Simulation summary

α-La2S3 by r2SCANh → calculated smallest valence-to-conduction band separation at the same k-point 1.86 eV [experiment: La2S3 (γ, Th3P4-defect structure, I-43d): optical gap 2.9 eV]
columbite NiNb2O6, structure from r2SCAN with a Hubbard U correction by TASK → calculated smallest valence-to-conduction band separation at the same k-point 2.26 eV [experiment: band gap 2.2 eV (columbite-type orthorhombic)]